1. Mo₂NbTi₈ (#12): r²SCAN average QTAIM atomic volume of Ti 13.7 Å^3, average QTAIM atomic volume of Nb 26.1 Å^3, average QTAIM atomic volume of Mo 25.1 Å^3
2. La2Ni3IrSn4 (P-4m2): r²SCAN average QTAIM atomic volume of La 22.2 Å^3, average QTAIM atomic volume of Ni 16.7 Å^3, average QTAIM atomic volume of Ir 24.5 Å^3, average QTAIM atomic volume of Sn 22.0 Å^3
3. AlCu₄Y (#65): r²SCAN average QTAIM atomic volume of Y 15.3 Å^3, average QTAIM atomic volume of Cu 16.2 Å^3, average QTAIM atomic volume of Al 10.3 Å^3
4. ordered V₂Ga₀.₅Al₀.₅ (#123): r²SCAN average QTAIM atomic volume of V 13.1 Å^3, average QTAIM atomic volume of Ga 16.9 Å^3, average QTAIM atomic volume of Al 14.8 Å^3
5. Ce₂KN₃ (#194): r²SCAN average QTAIM atomic volume of K 20.6 Å^3, average QTAIM atomic volume of Ce 17.3 Å^3, average QTAIM atomic volume of N 16.7 Å^3
6. Mo₂O₁₁P₂ (#11): r²SCAN average QTAIM atomic volume of Mo 8.8 Å^3, average QTAIM atomic volume of P 2.8 Å^3, average QTAIM atomic volume of O 15.9 Å^3
7. SrCa4Rh2 (Ima2): r²SCAN average QTAIM atomic volume of Sr 29.4 Å^3, average QTAIM atomic volume of Ca 22.9 Å^3, average QTAIM atomic volume of Rh 49.4 Å^3
8. Ba2CdNpS5 (Cmc21): r2SCAN+rVV10 average QTAIM atomic volume of Ba 26.2 Å^3, average QTAIM atomic volume of Cd 19.4 Å^3, average QTAIM atomic volume of Np 19.4 Å^3, average QTAIM atomic volume of S 29.6 Å^3
9. KPt₂Se₃ (#166): r2SCAN+rVV10 average QTAIM atomic volume of K 21.6 Å^3, average QTAIM atomic volume of Pt 21.5 Å^3, average QTAIM atomic volume of Se 28.2 Å^3
10. Cl₄LiNi (#2): r2SCAN+U+rVV10 average QTAIM atomic volume of Li 3.4 Å^3, average QTAIM atomic volume of Ni 9.3 Å^3, average QTAIM atomic volume of Cl 26.3 Å^3
11. Ca₃La₃Pd₄ (#38): r²SCAN average QTAIM atomic volume of Ca 17.4 Å^3, average QTAIM atomic volume of La 26.0 Å^3, average QTAIM atomic volume of Pd 33.1 Å^3
12. IrTlPbH6 (P3m1): r²SCAN average QTAIM atomic volume of Ir 19.5 Å^3, average QTAIM atomic volume of Tl 30.0 Å^3, average QTAIM atomic volume of Pb 26.0 Å^3, average QTAIM atomic volume of H 7.4 Å^3
13. Na2Gd2MgSi4O12F2 (P21/c): r²SCAN average QTAIM atomic volume of Na 8.9 Å^3, average QTAIM atomic volume of Gd 14.0 Å^3, average QTAIM atomic volume of Mg 4.5 Å^3, average QTAIM atomic volume of Si 2.8 Å^3, average QTAIM atomic volume of O 15.9 Å^3, average QTAIM atomic volume of F 12.8 Å^3
14. Cl₆GeTlY (#149): r2SCAN+rVV10 average QTAIM atomic volume of Tl 32.6 Å^3, average QTAIM atomic volume of Y 14.0 Å^3, average QTAIM atomic volume of Ge 16.3 Å^3, average QTAIM atomic volume of Cl 34.0 Å^3
15. AuCu₄Pd (#216): r²SCAN average QTAIM atomic volume of Pd 16.2 Å^3, average QTAIM atomic volume of Cu 10.9 Å^3, average QTAIM atomic volume of Au 18.4 Å^3
16. RhS4 (P21/c): r2SCAN+rVV10 average QTAIM atomic volume of Rh 13.9 Å^3, average QTAIM atomic volume of S 20.5 Å^3
17. ordered CaNi₂As₁.₅P₀.₅ (#115): r²SCAN average QTAIM atomic volume of Ca 12.7 Å^3, average QTAIM atomic volume of Ni 13.4 Å^3, average QTAIM atomic volume of As 20.2 Å^3, average QTAIM atomic volume of P 17.8 Å^3
18. Na4HF3 (Pm-3m): r²SCAN average QTAIM atomic volume of Na 8.2 Å^3, average QTAIM atomic volume of H 15.5 Å^3, average QTAIM atomic volume of F 16.9 Å^3
19. IrSr (#194): r2SCAN+rVV10 average QTAIM atomic volume of Sr 36.4 Å^3, average QTAIM atomic volume of Ir 29.5 Å^3
20. AlCrNbO₆ (#102): r2SCAN+U average QTAIM atomic volume of Al 3.2 Å^3, average QTAIM atomic volume of Cr 6.8 Å^3, average QTAIM atomic volume of Nb 8.8 Å^3, average QTAIM atomic volume of O 11.9 Å^3
21. ordered Ba₁.₅Sr₀.₅YbReO₆ (#8): r²SCAN average QTAIM atomic volume of Ba 22.3 Å^3, average QTAIM atomic volume of Sr 17.5 Å^3, average QTAIM atomic volume of Yb 12.0 Å^3, average QTAIM atomic volume of Re 9.8 Å^3, average QTAIM atomic volume of O 13.3 Å^3
22. Ba₄F₁₀Pb (#139): r²SCAN average QTAIM atomic volume of Ba 24.1 Å^3, average QTAIM atomic volume of Pb 21.8 Å^3, average QTAIM atomic volume of F 16.2 Å^3
23. olivine GeLiO₄Sc: r²SCAN average QTAIM atomic volume of Li 3.2 Å^3, average QTAIM atomic volume of Sc 8.5 Å^3, average QTAIM atomic volume of Ge 7.7 Å^3, average QTAIM atomic volume of O 14.9 Å^3
24. AgSnTe₃Y (#63): r2SCAN+rVV10 average QTAIM atomic volume of Ag 21.5 Å^3, average QTAIM atomic volume of Y 16.4 Å^3, average QTAIM atomic volume of Sn 25.7 Å^3, average QTAIM atomic volume of Te 37.1 Å^3